Computed values

formula & system & method & remark & result \\
\hline
low-density amorphous InGaZnO4 (5.53 g/cm³) & O atom (neighbours Ga at 1.82 Å (which has 4 O), Zn at 1.96 Å (4 O), In at 2.05 Å (5 O)), defect-free, quenched sample 2, 1 eV broadening, energy scale calibrated to ZnO's measured peak & r2SCAN with a full core hole & not checked against measurements; a learned potential made the glass & σ_peak (O K-edge absorption, 1st of 3 peaks) 1.05 Mb; cross section at the 2nd of 3 maxima in the O K-edge NEXAFS 0.87 Mb; maximum cross-section of the 3rd of 3 peaks in the O K-edge absorption spectrum 0.39 Mb \\
a-SiO2 with a surface OH coverage of 4.1 per nm² & reaction Ru(C6H6)(chd) → Ru(C6H6)* + chd (Ru(C6H6)(chd) = (benzene)(1,3-cyclohexadiene)ruthenium) at a full inhibitor layer of (dimethylamino)trimethylsilane (bound by SiMe3(NMe2) + H* → SiC3H9* + C2H7N; 2.8 per nm²), 1.45 nm² cell, gas at 10 Pa & transition-state theory on rev-vdW-DF2//r2SCAN+rVV10 & not checked against measurements; a higher saddle may lie on the way; from a constrained structure, not a true saddle; one patch of a glass that a learned potential made; the constraint may raise the top; the slab has a lower form; the true top may be higher; with estimated vibrations & Arrhenius activation energy of the reaction from the adsorbed state at 250 °C 4.62 eV; log k (base 10, k in s⁻¹) for the surface reaction from the adsorbed state at 250 °C -31.7; log10 of the reaction probability per impingement at T = 250 °C -45.4 \\
originally bare m-HfO2(-111) slab with 5.3 S atoms/nm² substituted on O sites & reaction O(surface) + 1/2 S2(g) → S(surface) + 1/2 O2(g), 1.31 nm² cell & RPBE//r2SCAN+rVV10 & not checked against measurements & avg. reaction energy, zero to current coverage 1.89 eV \\